Calculated properties

With PBEsol, we obtain for a neutral oxygen vacancy defect ($\mathrm{Vac_{O}}$) in ZrHfO (P3m1, #156) (27-atom cell, chemical potentials of the pure elements) a formation enthalpy of 5.23 eV.